Simulation summary

| Compound | Symmetry | System | Theory | Remark | Average outward displacement of the defect's nearest neighbors [Å] | Maximum host-atom displacement Δr_max [Å] |
|---|---|---|---|---|---|---|
| MgZn3O4 | Pm-3m, cubic | neutral missing O atom (next to 6 Zn), cell size N_atoms = 32 | DFT-PBE | - | -0.070 | 0.070 |
| In2PAs | R3m, rhombohedral | neutral missing P atom, biaxial ε_∥ = +3% in (0001) ({111} in cubic indices), 28 atoms/cell | DFT-PBE | - | -0.038 | 0.702 |
| Li2ClBr | P4/mmm, tetragonal | neutral antisite Cl on the Br sublattice, cell size N_atoms = 32 | DFT-PBE | - | -0.075 | 0.077 |
| SnSi4C3Ge2 | P3m1, trigonal | neutral missing Si atom (site 3 of 4), cell size N_atoms = 30 | DFT (r2SCAN) | - | 0.612 | 0.760 |
| SnGeSi4N8 | Pm | neutral N vacancy (site 2 of 8), 28-atom cell | DFT-PBE | - | -0.012 | 1.278 |
| Mg4MnO5 | R-3m, rhombohedral | neutral missing O atom (site 3 of 3), cell size N_atoms = 40 | DFT-PBE | - | 0.017 | 0.018 |
| C15 CaAl2 | Fd-3m, cubic | neutral missing Ca atom, cell size N_atoms = 24 | DFT (r2SCAN) | - | -0.015 | 0.200 |
| Mo3CrN4 | P-6m2, hexagonal | neutral missing Mo atom (site 2 of 2), cell size N_atoms = 32 | DFT-PBE | doubtful | 0.001 | 0.100 |
| WTaSe3Te | P3m1, trigonal | neutral missing Te atom, cell size N_atoms = 24 | PBE+D3(BJ) | - | -0.174 | 0.219 |
| Zr2N2S | P63/mmc | neutral S vacancy, 40-atom cell | DFT-PBEsol | - | -0.008 | 0.036 |
| TiWAl6 | P4/mmm, tetragonal | neutral missing Ti atom, cell size N_atoms = 32 | DFT-PBE | - | -0.021 | 0.125 |
| BiSb3Se3Te3 | P1 | neutral Se-on-Sb antisite (next to 3 Se and 3 Te), 30-atom cell | r2SCAN+D3(BJ) | - | 0.009 | 0.382 |
| Hf2CN | P-3m1, trigonal | neutral missing Hf atom, cell size N_atoms = 36 | DFT (r2SCAN) | - | 0.127 | 0.154 |
| WMo2Ge6 | C222, orthorhombic | neutral antisite Mo on the Ge sublattice (next to 5 Ge, 2 Mo and 3 W), cell size N_atoms = 36 | DFT-PBE | - | -0.033 | 0.077 |
| BaCu3O4 | Cmmm, orthorhombic | neutral missing Cu atom (site 1 of 2), cell size N_atoms = 32 | DFT (LDA) | - | 0.126 | 0.128 |
| SnGeSi14 | P-4m2 | neutral Si vacancy (site 1 of 4), 32-atom cell | DFT (r2SCAN) | - | -0.075 | 0.336 |
| MnFe3 | P4/mmm, tetragonal | neutral antisite Fe on the Mn sublattice, cell size N_atoms = 32 | DFT-PBEsol | - | 0.000 | 0.015 |
| Mo3WS8 | Imm2 | neutral S vacancy (site 3 of 4), 24-atom cell | r2SCAN+D3(BJ) | - | -0.031 | 0.040 |
| NbMo2 | P-3m1, trigonal | neutral antisite Nb on the Mo sublattice, cell size N_atoms = 27 | DFT-PBEsol | - | 0.021 | 0.025 |
| ZrTiSi4 | Amm2, orthorhombic | neutral missing Si atom (site 4 of 4), cell size N_atoms = 30 | DFT (r2SCAN) | - | -0.008 | 0.061 |
| WMoS2Te2 | P3m1, trigonal | neutral antisite W on the Mo sublattice, cell size N_atoms = 24 | PBE+D3(BJ) | - | 0.001 | 0.009 |
| W2SSeTe2 | P3m1, trigonal | neutral antisite Te on the W sublattice (next to 3 S and 3 Te), cell size N_atoms = 24 | r2SCAN+rVV10 | - | 0.223 | 0.479 |
| Sc2ZnSiO6 | P21/c, monoclinic | neutral missing Si atom, cell size N_atoms = 40 | DFT-PBEsol | - | 0.171 | 0.277 |
| Zn2SnGeO6 | R3, rhombohedral | neutral antisite Sn on the Zn sublattice (site 2 of 2), cell size N_atoms = 40 | DFT-PBE | - | 0.212 | 0.220 |
| In2GaAl2P5 | Cm, monoclinic | neutral missing P atom (site 1 of 5), cell size N_atoms = 30 | DFT (r2SCAN) | - | -0.274 | 0.488 |
| InGa4Al2Sb7 | P1, triclinic | neutral antisite Al on the Sb sublattice (site 5 of 7), cell size N_atoms = 28 | DFT-PBE | - | -0.121 | 0.158 |
| Ni3Zn2O8 | P63mc, hexagonal | neutral missing Zn atom (4-fold site), cell size N_atoms = 26 | DFT (r2SCAN) | - | 0.020 | 0.032 |
| ZrTi3O8 | P2, monoclinic | neutral missing O atom (site 1 of 4), cell size N_atoms = 24 | DFT (r2SCAN) | - | 0.019 | 0.090 |
| Cd2Zn2S3Se | P3m1 | neutral Cd-on-Zn antisite (site 3 of 4), 48-atom cell | DFT-PBEsol | - | 0.154 | 0.161 |
| In3NPAs | P3m1, trigonal | neutral missing In atom (next to 1 As and 3 P), cell size N_atoms = 36 | DFT-PBE | - | -0.390 | 0.463 |
| NiAl2 | P-3m1 | neutral Ni vacancy, 27-atom cell | DFT (r2SCAN) | - | -0.066 | 0.068 |
| Ti2SSe3 | P3m1, trigonal | neutral missing Se atom (site 2 of 3), cell size N_atoms = 24 | PBE+D3(BJ) | - | 0.115 | 0.117 |